crystal, space group, functional, result
Ca3Bi2Te6, R-3m, r2SCAN+rVV10, average phonon frequency of the Ca atoms 162 cm^-1; average phonon frequency of the Bi atoms 70 cm^-1; average phonon frequency of the Te atoms 92 cm^-1
stibnite-type bismuth trisulfide, -, r2SCAN+rVV10, average phonon frequency of the Bi atoms 74 cm^-1; average phonon frequency of the S atoms 212 cm^-1
EuFe4Al8, I4/mmm, r²SCAN, average phonon frequency of the Eu atoms 115 cm^-1; average phonon frequency of the Fe atoms 211 cm^-1; average phonon frequency of the Al atoms 268 cm^-1
FeH2P2O7, C2/c, r2SCAN+U, average phonon frequency of the Fe atoms 196 cm^-1; average phonon frequency of the H atoms 1586 cm^-1; average phonon frequency of the P atoms 640 cm^-1; average phonon frequency of the O atoms 520 cm^-1
SrPtIn, Pnma, r²SCAN, average phonon frequency of the Sr atoms 113 cm^-1; average phonon frequency of the Pt atoms 76 cm^-1; average phonon frequency of the In atoms 109 cm^-1
cobalt monoxide, R-3m, r2SCAN+U, average phonon frequency of the Co atoms 208 cm^-1; average phonon frequency of the O atoms 384 cm^-1
Ba2Ag2TeSeF2, P4mm, r²SCAN, average phonon frequency of the Ag atoms 63 cm^-1; average phonon frequency of the Ba atoms 95 cm^-1; average phonon frequency of the Te atoms 100 cm^-1; average phonon frequency of the Se atoms 116 cm^-1; average phonon frequency of the F atoms 217 cm^-1
Li2VBr4, Cmmm, r2SCAN+U, average phonon frequency of the Li atoms 207 cm^-1; average phonon frequency of the V atoms 191 cm^-1; average phonon frequency of the Br atoms 105 cm^-1